## gaseous WOFI3
ωB97X-D3(BJ) results
μ$_{tot}$: 1.10 D

## gaseous Os(C9H12)(C6H10)(CO) (C9H12 has SMILES C1=CC2CC=CC(C1)C2, C6H10 has SMILES C=C(C)C(=C)C), from the solid, SG P-1, 2 formula units in the primitive cell, packing transferred from the Ru analogue (hypothetical)
rev-vdW-DF2 results
total dipole moment μ$_{tot}$: 3.07 D
lowest harmonic vibrational frequency: 60 cm-1
mean Os–C bond distance: 2.190 angstrom

## gaseous Mn(C17H23)2 (C17H23 has SMILES CC(C)(C)c1c[c-](C(C)(C)C)c2ccccc12), from the solid, SG P21/c, 4 formula units in the primitive cell
rev-vdW-DF2 results
total dipole moment μ$_{tot}$: 1.60 D
mean Mn–C bond distance: 2.390 angstrom

## La–Re pair (neutral atoms, isolated), lowest-energy state found, μ > 0 for Re(δ+) polarity
scalar-relativistic r2SCAN results
electric dipole moment μ(r = 0.4 Å): -3.51 D
electric dipole moment μ(r = 0.45 Å): -4.86 D
electric dipole moment μ(r = 0.5 Å): -2.85 D
electric dipole moment μ(r = 0.6 Å): -0.72 D
electric dipole moment μ(r = 0.7 Å): -5.90 D
electric dipole moment μ(r = 0.8 Å): -3.39 D

## gaseous Sn(N(CH3)2)3(CH3O)
ωB97X-D3(BJ) results
μ$_{tot}$: 1.28 D

## gaseous MnCp(CO)2(NCMe), name: (acetonitrile)dicarbonyl(cyclopentadienyl)manganese
ωB97M-V without VV10//ωB97X-D3(BJ) results
μ$_{tot}$: 6.15 D

## gaseous Al(CH3C(O)O)Cl2
ωB97X-D3(BJ) results
μ$_{tot}$: 4.72 D

## gaseous SnF4
ωB97X-D3(BJ) results
μ$_{tot}$: 0.01 D

## gaseous Ti(SiH3)(NMe2)3, name: tris(dimethylamido)(silyl)titanium
ωB97M-V without VV10//ωB97X-D3(BJ) results
μ$_{tot}$: 3.64 D

## gaseous Sc(SiCl3)Br2
ωB97X-D3(BJ) results
μ$_{tot}$: 1.27 D

## gaseous Ca(C9H18N)2(tmeda) (C9H18N has SMILES CC1(C)CCCC(C)(C)[N-]1), from the solid, SG C2/c, 2 formula units in the primitive cell
rev-vdW-DF2 results
total dipole moment μ$_{tot}$: 8.02 D
mean Ca–N bond distance: 2.473 angstrom

## gaseous RuO3(OH)F
ωB97X-D3(BJ) results
remark: a species has a lower, rearranged form
μ$_{tot}$: 0.81 D

## gaseous Sn(C12H20P)2 (C12H20P has SMILES CC(C)(C)c1ccc(C(C)(C)C)[p-]1), from the crystal with space group P21/c, 8 formula units per primitive cell, an ordered model of a disordered crystal
rev-vdW-DF2 results
total dipole moment μ$_{tot}$: 1.77 D
mean Sn–P bond distance: 2.808 angstrom

## gaseous TaH3(CH3C(O)O)Cp
ωB97X-D3(BJ) results
μ$_{tot}$: 3.31 D

## gaseous Hf(N(CH3)2)3I
ωB97X-D3(BJ) results
μ$_{tot}$: 3.60 D

## gaseous Sn(NH2)Cl
ωB97X-D3(BJ) results
μ$_{tot}$: 3.19 D

## gaseous Mn(EtCp)(OH), name: (ethylcyclopentadienyl)(hydroxo)manganese
ωB97M-V without VV10//ωB97X-D3(BJ) results
μ$_{tot}$: 1.34 D

## gaseous NiH(PH2)(CO)3
ωB97X-D3(BJ) results
remark: a species has a lower, rearranged form
μ$_{tot}$: 1.28 D

## gaseous Gd(C5Me5)2(C6H8N) (C6H8N has SMILES Cc1ccc(C)[n-]1), from the solid, SG P21/c, 4 formula units in the primitive cell, packing transferred from the Y analogue (hypothetical)
rev-vdW-DF2 results
total dipole moment μ$_{tot}$: 3.32 D
mean Gd–N bond distance: 2.307 angstrom
mean Gd–C bond distance: 2.688 angstrom

## gaseous Mg(C2H12B2N)2(dme) (C2H12B2N has SMILES [BH3-][N+]([BH3-])(C)C), from the solid, SG C2/c, 4 formula units in the primitive cell
rev-vdW-DF2 results
total dipole moment μ$_{tot}$: 5.36 D
lowest harmonic vibrational frequency: 46 cm-1
mean Mg–O bond distance: 2.166 angstrom
mean Mg–B bond distance: 2.534 angstrom

## gaseous HfC14H28O5, the monomer of Hf2(acac)2(OiPr)6, from the crystal with space group P-1, 1 formula unit per primitive cell, hypothetical packing copied from the Zr analogue
rev-vdW-DF2 results
total dipole moment μ$_{tot}$: 2.81 D
lowest harmonic vibrational frequency: 7 cm-1

## gaseous Ti(N(CH3)2)2(NH2NH)Cp
ωB97X-D3(BJ) results
μ$_{tot}$: 2.54 D

## gaseous MoH(O)(BH2O)(acac)2, acac: acetylacetonate
ωB97X-D3(BJ) results
μ$_{tot}$: 6.67 D

## gaseous CH3Si(CH3)2SiHCl2
ωB97X-D3(BJ) results
μ$_{tot}$: 2.87 D

## gaseous Cr(C4H7)(C5H5)(CO)2 (C4H7 has SMILES C=C([CH2-])C), from the solid, SG P21/c, 4 formula units in the primitive cell
rev-vdW-DF2 results
total dipole moment μ$_{tot}$: 4.51 D
lowest harmonic vibrational frequency: 28 cm-1
mean Cr–C bond distance: 2.121 angstrom

## gaseous Cu(CH3N(CH3)NH)(acac), acac: acetylacetonate
ωB97X-D3(BJ) results
μ$_{tot}$: 5.28 D

## an isolated pair of neutral Re and Ir atoms, lowest electronic state found, positive if the Ir end is positive
scalar-relativistic r2SCAN results
electric dipole moment μ(r = 1.6 Å): -0.25 D
electric dipole moment μ(r = 1.8 Å): -0.59 D
electric dipole moment μ(r = 2 Å): -1.27 D

## gaseous Pt(CH3O)(CH3)(CO)2
ωB97X-D3(BJ) results
μ$_{tot}$: 1.74 D

## gaseous BMe2(Me-amd), name: (N,N'-dimethylacetamidinato)dimethylborane
ωB97M-V without VV10//ωB97X-D3(BJ) results
μ$_{tot}$: 3.87 D

## gaseous Hf(CH3O)2(NH2)2
ωB97X-D3(BJ) results
μ$_{tot}$: 0.39 D

## gaseous Mo((CH3)3CNH)((CH3)3CN)Cl2I
ωB97X-D3(BJ) results
μ$_{tot}$: 5.90 D

## gaseous OsO3(OH)F
ωB97X-D3(BJ) results
μ$_{tot}$: 0.75 D